Calculated properties

[r2SCAN+rVV10] Pd2I5Br (P-1): total magnetic moment per atom = 0.00 Bohr magnetons per atom
[PBE] NaYPt (F-43m): total magnetic moment per atom = 0.00 Bohr magnetons per atom
[r2SCAN+rVV10] Al3RhO6 (P-1): total magnetic moment per atom = 0.00 Bohr magnetons per atom
[r2SCAN+rVV10] TlBaInThTe5 (Cmc21): total magnetic moment per atom = 0.00 Bohr magnetons per atom
[r2SCAN] Cs2AgBiF6 (Fm-3m): total magnetic moment per atom = 0.00 Bohr magnetons per atom
[PBE] SrGa4 (I4/mmm): total magnetic moment per atom = 0.00 Bohr magnetons per atom
[PBE] YCo2As2 (I4/mmm): total magnetic moment per atom = 0.30 Bohr magnetons per atom
[PBE] Ba5Si3 (I4/mcm): total magnetic moment per atom = 0.00 Bohr magnetons per atom
[r2SCANh] AlSi3P (Cc): total magnetic moment per atom = 0.00 Bohr magnetons per atom
[PBE] La2MgHfO6 (Fm-3m): total magnetic moment per atom = 0.00 Bohr magnetons per atom
[PBE] Li4YF7 (F-43m): total magnetic moment per atom = 0.00 Bohr magnetons per atom
[r2SCAN] RaMgPt2 (I4/mcm): total magnetic moment per atom = 0.00 Bohr magnetons per atom
[r2SCAN+rVV10] KLuTe2 (P63/mmc): total magnetic moment per atom = 0.00 Bohr magnetons per atom
[PBE] BaFe2O4 (barium monoferrite) (I422): total magnetic moment per atom = 0.00 Bohr magnetons per atom
[r2SCAN] KAlTiO4 (P63): total magnetic moment per atom = 0.00 Bohr magnetons per atom
[r2SCAN+rVV10] Cs4AuSbCl10 (I4/mmm): total magnetic moment per atom = 0.00 Bohr magnetons per atom